ordered Cd0.5Zn0.5S (P-6m2, no. 187) / rVV10 / calculated bandgap energy 0.21 eV
VTaC (P3m1, no. 156) / DFT (PBE) / volume 12.6 Å^3/atom
W2Ta2HfC5 (Imm2, no. 44) / DFT (r2SCAN) / unit-cell edge length a 3.148 Å / lattice constant b 4.459 Å / c lattice constant 15.74 Å / crystal density 14.56 g/cm^3 / ⟨dNN⟩ 2.209 Å / d_min(W–first shell) 2.192 Å
CrZrO5 (Pm, no. 6) / PET-MAD-S 1.6 (machine-learned potential) / volume 12.2 Å^3/atom